DFT results

| Compound | Space group | Functional | Electron effective mass [electron masses] |
|---|---|---|---|
| HfH<sub>2</sub>Te | R3m, no. 160 | r2SCAN | 0.32 |
| Rb<sub>2</sub>TlAsF<sub>6</sub> | R3, no. 146 | r2SCAN | 0.89 |
| delafossite CuTaN<sub>2</sub> | R-3m, no. 166 | r2SCAN | 0.42 |
| Sr<sub>3</sub>CaS<sub>4</sub> | P4/mmm, no. 123 | r²SCAN+rVV10 | 0.42 |
| SrCaAuSb | F-43m | r²SCAN+rVV10 | 0.19 |
| Rb<sub>2</sub>Sn<sub>2</sub>SbP | P3m1, no. 156 | r²SCAN+rVV10 | 0.29 |
| BiHfNbO6 | P42nm | r2SCAN | 2.20 |
| In(NH3)3Cl3 | P-1 | r²SCAN+rVV10 | 0.51 |
| Fr<sub>4</sub>AmO<sub>4</sub> | C2/m, no. 12 | r²SCAN+rVV10 | 4.30 |
| AgOCN | P2<sub>1</sub>/m, no. 11 | r²SCAN+rVV10 | 1.60 |
| C8H5ClN2O2 | P21/c | r²SCAN+rVV10 | 21.00 |
| KZnCrF<sub>6</sub> | P-31c, no. 163 | r²SCAN+U | 23.00 |